CaLaSe2 (I41/amd), neutral La-on-Ca antisite, 32-atom cell, from the pure elements
functional: DFT (PBEsol)
formation enthalpy: -0.10 eV

Ba2CdSb2 (Cmc21), (100) face, t_film = 7.3 Å
functional: hybrid DFT (HSE06)
average distance from each atom to its closest neighbor: 3.064 Å
height difference between the highest and lowest nuclei in the film: 5.302 Å
min. internuclear distance: 2.772 Å